Ti2Nb3N5 (space group I4/mmm, #139), with the lattice vectors of Hf3Ti2N5; PBE; electronic density of states near the Fermi level (within about 0.2 eV) 0.471 states/eV per atom
NbPt2SeTe5 (space group P3m1); PBE+D3(BJ); electronic density of states near the Fermi level (within about 0.2 eV) 0.554 states/eV per atom
hcp elemental silver (space group P6_3/mmc, #194), under biaxial strain of +1.5% in the (0001) plane; PBE+D3(BJ); electronic density of states near the Fermi level (within about 0.2 eV) 0.290 states/eV per atom; mean Fermi velocity ⟨v_F⟩ 12.96 10⁵ m/s; avg. in-plane stress (+ = tension) 2.714 GPa
TaSrTe3 (space group P6_3/mmc, #194), with the lattice vectors of BaTaTe3; PBEsol; electronic density of states near the Fermi level (within about 0.2 eV) 0.440 states/eV per atom
Mn3RhN (space group Pm-3m), at 3 GPa; PBE+rVV10L; electronic density of states near the Fermi level (within about 0.2 eV) 1.347 states/eV per atom
NiPtV (space group Pmmm, #47), under biaxial strain of +1.5% in the (001) plane; PBE; electronic density of states near the Fermi level (within about 0.2 eV) 0.843 states/eV per atom
RuRe (space group Pm-3m, #221); PBE; electronic density of states near the Fermi level (within about 0.2 eV) 1.788 states/eV per atom; DOS spin polarization near E_F 7.52 %; maximum local spin moment 0.326 μB; ΔE relative to P-3m1 596.8 meV per atom
NiPt3GeSi3 (space group Pm, #6), ε_[100] = +2%, uniaxial; r²SCAN; electronic density of states near the Fermi level (within about 0.2 eV) 0.255 states/eV per atom